Calculated properties

ordered AlSb0.75As0.25 (P-43m, No. 215), point defect O_As, an ordered alloy, with the pure elements as reservoirs | r2SCAN+rVV10 with HSE06 band edges (remark: not checked against measurements) | formation energy with Fermi level in mid gap -1.05 eV | most stable charge with Fermi level in mid gap 1 e
zinc blende ZnS (F-43m, No. 216), point defect Co_i, with the pure elements as reservoirs | r2SCAN with HSE06 band edges (remark: a lower state may be missing; not checked against measurements) | formation energy with Fermi level in mid gap 2.02 eV | most stable charge with Fermi level in mid gap 1 e
BiSbTe3 (P2/m, No. 10), point defect Be_Sb, an ordered alloy, with the pure elements as reservoirs | rev-vdW-DF2 with HSE06 band edges (remark: an unsure finite-size correction; not checked against measurements) | formation energy with Fermi level in mid gap 0.33 eV | most stable charge with Fermi level in mid gap -1 e
GaAl7N8 (Cm), Sr on Al's site, an ordered alloy, on the 2a site with 4 N neighbours at a mean 1.90 Å, with the pure elements as reservoirs | r2SCAN with HSE06 band edges (remark: not converged with the cell's size; not checked against measurements) | formation energy with Fermi level in mid gap 4.90 eV | most stable charge with Fermi level in mid gap -1 e